Calculated properties

Co2(AsO4)(OH) [Pnnm] was studied in HSE06, where its calculated minimum direct band gap equals 3.52 eV.
Within HSE06, YSr2TlCl8 [#10] is found to have a calculated minimum direct band gap of 5.14 eV, a calculated fundamental gap including spin–orbit effects of 4.98 eV and a calculated SOC-corrected minimum direct gap of 4.98 eV.